Calculated properties

At the transition-state theory on r2SCAN-D4//PBE0-D3(BJ) level, the gas-phase reaction WF6 + NH3 → WF5(NH2) + HF (remark: not checked against measurements; the barrier from the reactants' complex may be much higher) shows a log10(k_obs/s⁻¹) under pseudo-first-order conditions, 100 Pa co-reactant, 200 °C of -6.7, a log10(k_obs/s⁻¹) under pseudo-first-order conditions, 100 Pa co-reactant, 300 °C of -5.0 and a log10(k_obs/s⁻¹) under pseudo-first-order conditions, 100 Pa co-reactant, 400 °C of -3.8.